Calculated properties

ordered SrSe0.5S0.5(110) slab [P4/mmm, tetragonal], 9.3 Å thick film | HSE06@PBE | valence band maximum below the vacuum level 5.19 eV